Simulation summary

compound & case & theory & remark & result \\
\hline
the reaction AlH(N(CH3)2)2* → AlH(N(CH3)2)* + N(CH3)2* on Al-terminated Al3Ti(110) & - & rev-vdW-DF2 & this method puts whole depositions too far uphill & reaction energy (each species adsorbed separately) 0.22 eV \\
a-InGaZnO₄ model prepared by cooling at 3 K/ps & Zn atom (bonded to 4 O and 1 H; to 4 O without the defect; 1.94 Å from the defect) at interstitial H (charge -1; as H on metal; nearest metals In at 1.8 Å, Zn at 1.9 Å, Zn at 2.1 Å, Zn at 2.3 Å and In at 3.2 Å) & r2SCAN meta-GGA & such values missed their lab check; a learned potential made the glass; usually not the lowest form at this charge; includes a lasting rearrangement of the glass & quadrupole coupling C_Q of ⁶⁷Zn 10.9 MHz; field-gradient asymmetry η 0.42 \\